First-principles data

Fe6 Ge4 Zr1 (R-3m, #166) / DFT-r2SCAN / magnetization M: 0.0 μB/atom
N7 O1 Ti8 (Fm-3m, #225) / DFT-r2SCAN / magnetization M: 0.0 μB/atom
Pa3Al (I4/mmm) / DFT-r2SCAN / magnetization M: 0.0 μB/atom
Co8 Si1 (I4/mmm, #139) / DFT-r2SCAN / magnetization M: 1.5 μB/atom